## Mn3Se6V (R-3)
SevenNet-0 (machine-learned potential) results
B_0: 45 GPa

## CH3Cl (P21/c)
rVV10 results
remark: doubtful: the cells may differ in a second way, such as a distortion that only some of them made, so their differences needn't come from the stated change
CBM effective mass: 2.07 mₑ